Simulation summary

hybrid DFT (HSE06) run on ordered Hf0.5Zr0.5O2 (P-1), Ti-for-Zr substitution, an ordered alloy (remark: this charge state isn't settled) finished: shortest Ti–O separation, defect charge -2 = 2.14 Å, displacement of Ti from the lattice site in charge state -2 = 0.07 Å
ωB97M-V/SMD//B3LYP-D4 with no outer waters run on aqueous [CdCl3(H2O)3]⁻, distorted octahedral, singlet finished: lowest Cd–Cl Wiberg bond index = 0.20, maximum Cd–Cl bond order (Wiberg) = 0.21, Cd–O(H2O) WBI = 0.06